First-principles data

Formula & Case & Theory & Remark & Result \\
\hline
baddeleyite-type HfO$_2$ & defect pair of strontium incorporated on the hafnium sublattice and niobium incorporated on the hafnium sublattice, charge 0, spin 1/2, about C1 symmetry, nucleus: Sr with 7 O at 2.33 to 2.47 Å, part of the defect, 2.37 Å from the atom with the most spin & r2SCAN on HSE06 geometries & this charge is never the stable one; the sign means little, as η is near 1 & ⁸⁷Sr quadrupolar coupling constant C$_Q$ 68.2 MHz \\
A-La$_2$O$_3$ & defect pair of strontium incorporated on the lanthanum sublattice and aluminum incorporated on the lanthanum sublattice, charge 0, spin 1/2, about C1 symmetry, nucleus: Sr with 6 O at 2.39 to 2.81 Å, part of the defect, 5.46 Å from the atom with the most spin & DD-PBE0 on HSE06 geometries & a lower, rearranged state exists & ⁸⁷Sr quadrupolar coupling constant C$_Q$ 86.7 MHz; net spin within the atom's Voronoi cell 0.000 electrons \\